First-principles data

compound	symmetry	system	functional	remark	result
F_i in low-density a-InGaZnO4 (ρ = 4.75 g/cm³)	-	at a site where it rests at charge -1 as a fluoride ion, with F bonded to Zn at 2.02 Å, In at 2.17 Å, Fermi level at the conduction band minimum, against ½F2	HISS	a learned potential made the glass; not checked against measurements; one site in one model	defect formation energy E^f[X^q] for q = -1 -4.26 eV
nickel monoaluminide	Pm-3m, #221	under a constant hydrostatic pressure of 8 GPa, in tension along [111], other stresses relaxed, stress and strain counted from the hydrostatic state	r2SCAN	past the first instability in r2SCAN	minimum eigenvalue of the acoustic tensor at 15% tensile strain 16.7 GPa; minimum eigenvalue of the acoustic tensor at 17.5% tensile strain 11.8 GPa; minimum eigenvalue of the acoustic tensor at 20% tensile strain 6.9 GPa
monoclinic hafnium oxide	P21/c, #14	Rh(Hf) center, net spin 0 μB at charge -1 and 1 μB at charge -2	DD-r2SCAN	the host also self-traps holes; such barriers missed their lab check, and real ones can be far lower	classical h⁺ capture barrier (CCD curve crossing, q_initial = -2) 2.26 eV; Marcus barrier for hole capture in charge state -2 1.71 eV
gas-phase reaction Al(iPr)3 → Al(iPr)2 + iPr	-	-	CCSD(T)//PBE0-D3(BJ)	not checked against measurements	enthalpy of bond dissociation at 298 K 297.8 kJ mol⁻¹
gas-phase reaction Ti(CF3)(OMe)3 → Ti(OMe)3 + CF3	-	-	a collision-limit estimate on r2SCAN-D4//PBE0-D3(BJ)	not checked against measurements	common logarithm of an upper bound on the high-pressure-limit rate constant in s⁻¹ at 200 °C -7.4; common logarithm of an upper bound on the high-pressure-limit rate constant in s⁻¹ at 300 °C -2.5; common logarithm of an upper bound on the high-pressure-limit rate constant in s⁻¹ at 400 °C 1.0
amorphous In2O3	-	O atom (bonded to 4 In; to 3 In without the defect; 3.94 Å from the defect) at interstitial H (charge -1; as H on metal; nearest metals In at 1.8 Å, In at 1.9 Å, In at 3.2 Å, In at 3.3 Å and In at 3.4 Å)	r2SCAN	not checked against measurements; a learned potential made the glass; usually not the lowest form at this charge; includes a lasting rearrangement of the glass; without the cell's charged background, about 0.2 eV higher per unit of positive charge; with the core hole its sign may differ	initial-state O 1s core-level binding energy shift relative to the O average in the defect-free film -0.25 eV; O 1s binding energy shift in the initial-state approximation, relative to the same atom without the defect 0.46 eV
amorphous Al2O3 on amorphous InGa3Zn2O8	-	mean line of the regular O atoms inside the amorphous InGa3Zn2O8 in a stack	r2SCAN ΔSCF on HSE06 geometries	one small model of the interface	O 1s binding energy relative to the valence band maximum of amorphous InGa3Zn2O8, calibrated to one measured peak 528.86 eV
aqueous cleavage of the Si-N bond of Si(NH2)2F-NHSiH3 (a cluster model of silicon nitride) by water (helped by acetic acid)	-	3 further explicit waters, etchant at 1 mol/L, associative path	r2SCAN-D4/SMD//B3LYP-D4	this method missed its lab check; the change with temperature is unreliable; probably overstates the barrier, as another protonated group would leave first; ωB97M-V's Si-N barriers are far below those from measured etch rates	log₁₀(k_TST/s⁻¹) per bond (80 °C, [etchant] = 1 M) 7.4
gaseous Mg(O2CH)⁺	-	singlet, cation of: (formato)magnesium	ωB97X-D3(BJ)	-	Mg Hirshfeld charge 1.20 e; Hirshfeld charge on the formato ligand -0.20 e
(10-10) face of AlN whose topmost Al atoms each carry one NH2 and whose topmost N atoms each carry one H	-	band of the rock of NH2 bonded to Al (mixed with the Al-N stretch of NH2 bonded to Al; 4 modes per cell) at the reacting site before the step N-H* + Hf(NMe2)4 → N-Hf(NMe2)3* + HNMe2, 0.9 nm² cell	rev-vdW-DF2	less sure, as it couples to atoms that were held	harmonic freq. (intensity-weighted avg.) 724 1/cm
wurtzite AlN alloyed with Sc at 33.3% of cation sites, where Sc-containing and Sc-free basal cation planes alternate	-	stress-free, Al32Sc16N48 cell, single domain	PBEsol	-	elastic stiffness C11 295 GPa; elastic stiffness C12 135 GPa; elastic stiffness C13 130 GPa; elastic stiffness C33 214 GPa; elastic stiffness C44 85 GPa
orthorhombic antipolar Hf0.5Zr0.5O2 (space group No. 61, Pbca) containing calcium on 3.12% of its cation sites and charge-balancing oxygen vacancies on 1.56% of its O sites	-	clamped to the polar phase's (111) plane at -3% biaxial strain, in its own lowest orientation, one quasi-random Zr16Hf15CaO63 cell	HSE06 on r2SCAN+rVV10 geometries	not checked against measurements	theoretical E_g (counting any defect levels) 5.49 eV
clean Mo(110)	-	reaction Mo(CO)6 → Mo(CO)5* + CO* at a full inhibitor layer of benzotriazole (bound by benzotriazole → C6H5N3*; 2.0 per nm²), 1.54 nm² cell	optB88-vdW//r2SCAN+rVV10	not checked against measurements; a higher saddle may lie on the way; from a constrained structure, not a true saddle; the inhibitors move aside, over an unknown barrier	ΔE_TS (vs. separated reactants) -0.92 eV; inhibitor-induced shift in transition-state energy (inhibited minus uninhibited surface, each at its best site) 3.40 eV
amorphous SiO2 slab bearing 1.4 free OH groups per square nanometer	-	one impact of a neutral 15 eV Ar atom, incident along the normal, aimed at a point 0.1 Å from the middle of the widest gap between the top atoms, on a line that passes 0.78 Å from O 3.4 Å below the top and 1.48 Å from Si 3.7 Å below the top, slab at 0 K, depths below the host's highest atom, negative above it	r2SCAN molecular dynamics	the total energy wasn't well conserved; one trajectory, not a mean; a learned potential made the glass	total kinetic energy of the slab atoms after 68.8 fs 5.21 eV; total kinetic energy of the slab atoms after 125.8 fs 5.04 eV; total kinetic energy of the slab atoms after 166.3 fs 5.68 eV; total kinetic energy of the slab atoms after 208.3 fs 5.61 eV; total kinetic energy of the slab atoms after 250.3 fs 5.50 eV; total kinetic energy of the slab atoms after 290.8 fs 4.47 eV
gaseous MoHF5	-	name: pentafluorohydridomolybdenum	ωB97X-D3(BJ)	-	Mo–H separation 1.646 angstrom; central atom–ligand distance d(Mo–F) 1.829 angstrom; smallest ∠(F–Mo–F) 81 °; maximum F–Mo–F valence angle 143 °; narrowest F–Mo–H angle 73 °; widest F–Mo–H angle 130 °
amorphous phase of In-Ga-Zn-O with 5:1:6 cation stoichiometry	-	O atom (bonded to 1 In and 3 Zn; 3.58 Å from the defect) at interstitial H (charge -1; as a hydroxyl; nearest metals Zn at 2.3 Å, Zn at 2.3 Å, Zn at 2.5 Å, In at 2.6 Å and Ga at 2.7 Å)	LAK on r2SCAN geometries	such values missed their lab check; a learned potential made the glass; it may ionize in a larger cell; metals trap two of the electrons, and in HSE06 such forms are almost never as stable as charge +1; includes a lasting rearrangement of the glass	¹⁷O quadrupolar coupling constant C_Q -2.18 MHz
a-InGaO (In:Ga = 1:5)	-	Ga atom (neighbours O at 1.83, 1.84, 1.87 and 1.91 Å; nearest metal Ga at 3.07 Å; 4.69 Å from the defect) at an O vacancy (charge +1; the missing O was bonded to 3 Ga; nearest metals Ga at 1.7 Å, Ga at 1.9 Å, Ga at 2.3 Å, In at 3.5 Å and Ga at 3.7 Å)	LAK on r2SCAN geometries	a learned potential made the glass; this form is never the stable one in HSE06	N_s↑ − N_s↓ in the atom's PAW sphere 0.002 electrons; l = 1 projected spin population in the atom's PAW augmentation sphere 0.002 electrons; on-site d spin population (PAW sphere) 0.001 electrons
a-Ta2O5 slab with 4.7 surface OH per nm²	-	MoO2Cl2 adsorbed on a full inhibitor layer of butylphosphonic acid (bound by BuPO3H2 + OH* → PC4H10O3* + H2O; 4.7 per nm²), less one molecule per cell,, 1.27 nm² cell	transition-state theory on r2SCAN+rVV10	not checked against measurements; one patch of a glass that a learned potential made; the reference layer relaxed to a lower form; the slab has a lower form; with estimated vibrations	Arrhenius activation energy of molecular desorption at 400 °C 1.20 eV; log10 of the pre-exponential for desorption of the adsorbed molecule without reaction, in s⁻¹, at 400 °C 17.9; base-10 logarithm of the rate constant for desorption of the intact molecule in s⁻¹ at 250 °C 6.2; base-10 logarithm of the rate constant for desorption of the intact molecule in s⁻¹ at 400 °C 8.9; base-10 logarithm of the rate constant for desorption of the intact molecule in s⁻¹ at 550 °C 10.5
amorphous phase of In-Ga-Zn-O with 1:1:2 cation stoichiometry	-	Ga atom (bonded to 4 O; 3.71 Å from the defect) at interstitial H (charge -1; as H on metal; nearest metals Zn at 1.5 Å, In at 2.0 Å, In at 3.3 Å, Zn at 3.6 Å and In at 3.7 Å)	HSE06 on r2SCAN geometries	such values missed their lab check; a learned potential made the glass; usually not the lowest form at this charge; includes a lasting rearrangement of the glass	⁷¹Ga quadrupole coupling C_Q (eQV_zz/h) 12.3 MHz
Pca2₁ Hf0.5Zr0.5O2 with an uncompensated oxygen-vacancy concentration of 3.12% of the O sublattice	-	(001) film at +2% biaxial strain, one quasi-random Hf16Zr16O62 cell, single domain, axis 1 the long one and 3 along the polarization as counted from fluorite	LDA	not checked against measurements	elastic stiffness C44 87 GPa; elastic stiffness C55 87 GPa; elastic stiffness C66 120 GPa
S–F bond in gas-phase SF	-	-	B2GP-PLYP-D3(BJ)//ωB97X-D3(BJ)	not checked against measurements	BDE(0 K) 3.53 eV
ordered Hf0.5Zr0.5O2	Pc, #7	Vac(O) center, polar orthorhombic phase, Hf and Zr in alternate (001) planes, charge +2, on the O site with 2 Hf at 2.04 to 2.14 Å and 1 Zr at 2.17 Å	r2SCAN	such values missed their lab check, which had only other elements; the frozen core may make Hf's shifts 10 to 20% too large	Hf 4f initial-state CLS (binding-energy scale, perfect-crystal reference) of one atom at a distance of 2.3 Å from the defect centre 0.48 eV; Hf 4f initial-state CLS (binding-energy scale, perfect-crystal reference) of one atom at a distance of 2.4 Å from the defect centre 0.18 eV
amorphous In-Ga oxide (In:Ga = 3:1)	-	In atom (bonded to 6 O; 3.76 Å from the defect) at an O vacancy holding two H (charge +2; as one H on metal and a hydroxyl; the missing O was bonded to 3 In; nearest metals In at 1.8 Å, In at 2.2 Å, In at 2.3 Å, In at 3.7 Å and In at 3.7 Å)	LAK on r2SCAN geometries	such values missed their lab check, which had only other elements; a learned potential made the glass	C_Q (e²qQ/h) of ¹¹⁵In 187 MHz
ordered In0.75Al0.25As	P-43m, #215	F(As) center, an ordered alloy	r2SCAN+rVV10 with HSE06 band edges	-	maximum stable charge state, q_max 2 e; lowest stable defect charge state 0.00 e